Computed values

Formula & System & Method & Remark & Stable charge state across the band gap of monolayer MoS2 [e] \\
\hline
an O vacancy near the interface of amorphous HfO2 on monolayer MoS2 & 5.0 Å into the amorphous HfO2 from interface 2, at a site bonded to 3 Hf & HISS & one site in one model; shallow levels aren't counted; the defect moves or rebonds away from this site; a lower structure may be missing & 2 \\